Computed values

[optB86b-vdW on r2SCAN geometries] RhSi (Pnma), dissolved Zr, rich limits set by the pure elements or spontaneous vacancies, ignoring other compounds (remark: the same calculation in r2SCAN missed its lab check; may not be converged with the cell's size; this route is in doubt): activation energy for Rh-vacancy-mediated diffusion at equilibrium under Rh-rich conditions, referenced to the most stable site = 6.62 eV, Si-rich equilibrium activation enthalpy of diffusion via V_Rh, with its most stable site as the zero of energy = 3.34 eV